DFT results

vdW-DF-cx run on Ba2 Ca1 Te3 (P3̄m1) finished: elastic-constant Debye temperature T_D = 194.9 K
GGA-PBEsol run on F6 Mg1 Mn1 (Fm3̄m), all spins aligned parallel finished: a-axis lattice constant = 7.568 angstrom, density ρ = 2.961 g/cm³, nearest-neighbor distance averaged over all atoms = 1.823 angstrom [experiment: F6 Mg1 Mn1 (LiSbF6 type, R-3): density 3.39 g/cm³ (X-ray density)]
HSE run on Ag2HgSiSe4 (Pmn21) finished: calculated min. direct gap = 1.034 eV, median optical transition energy = 5.253 eV
r²SCAN run on Be3 Hg1 S3 Te1 (R3m) finished: enthalpy of formation = -0.8 eV/atom
DFT-LDA run on ScNi3Ga2 (P63/mmc) finished: near-Fermi-level density of states (DOS, window half-width ≈ 0.4 eV) = 0.512 states/eV per atom
r2SCAN+rVV10 run on Sb3 Te4 (R3̄m) (remark: doubtful) finished: near-Fermi-level density of states (DOS, window half-width ≈ 0.2 eV) = 0.464 states/eV per atom
PET-OMat-S (machine-learned potential) run on Y2Ag2MgGa2 (P-1), P-1 order finished: G_VRH = 28.47 GPa, aggregate Young's modulus Y (VRH) = 74.99 GPa, maximum zone-centre vibrational frequency of the computational cell = 284.3 1/cm, energy per atom referenced to the C2/m atomic arrangement = 42.07 meV/atom, Poisson's ratio (Voigt–Reuss–Hill average) = 0.317, aggregate compressional wave velocity V_P = 4.142 km/s
r²SCAN run on C₁₂H₃₀I₄N₂ (C2/m), under an applied pressure of 3 GPa finished: calculated min. direct gap = 2.250 eV